According to GGA-PBE, a neutral Si-on-Ru antisite in FeSi-type RuSi (P213) (32-atom cell, Si-rich) (remark: doubtful: it includes the strain energy of another functional's geometry) has an energy of formation of 0.87 eV.
At the PBE+D3 level, a neutral S-on-Se antisite (site 1 of 5) in In8Se5S3 (Pm) (32-atom cell, from the pure elements) (remark: doubtful: it includes the strain energy of another functional's geometry) shows an energy of formation of -0.19 eV.